r²SCAN+rVV10 run on NaLiSn2N2 in Pmc21 finished: density = 5.00 g/cm³, energy above competing phases = 35 meV/atom, cohesive energy = 3.47 eV/atom
r²SCAN+rVV10 run on neptunium(III) telluride in R-3m finished: density = 7.73 g/cm³, energy above competing phases = 135 meV/atom, cohesive energy = 4.72 eV/atom